Simulation summary

Within r²SCAN+rVV10, LiNb2Se4 (P-3m1) is found to have a ΔEf of -1.1 eV atom⁻¹.
RbIrPoO6 (P312) was studied in r2SCAN, where its ΔEf equals -1.0 eV atom⁻¹.
ordered Ta0.75Nb0.25Mn (Pmmm) was studied in r2SCAN, where its ΔEf equals -0.1 eV atom⁻¹.
Within r²SCAN+U, Na4Mn2(P2O7)F6 (P2/c) is found to have a ΔEf of -2.7 eV atom⁻¹.